Simulation summary

With optB88-vdW//r2SCAN+rVV10, we obtain for (1,3-cyclohexadiene)(p-cymene)ruthenium adsorbed on a full inhibitor layer of (dimethylamino)trimethylsilane (bound by SiMe3(NMe2) + H* → SiC3H9* + C2H7N; 0.7 per nm²) on methylated amorphous SiO2 as a model for SiOCH, with 2.8 Si–CH3 nm⁻² and 1.4 OH nm⁻² (surface cell area 1.45 nm²) (remark: not checked against measurements; one patch of a glass that a learned potential made; the slab may have a lower form) a ΔE_ads for the molecularly adsorbed state (negative = stable) of -1.12 eV.